Computed values

Sc5RuGa4 (P4/mmm)
functional: r2SCAN
CIELAB lightness L*: 80
a* value: 1
colour coordinate b*: 1
C*ab: 2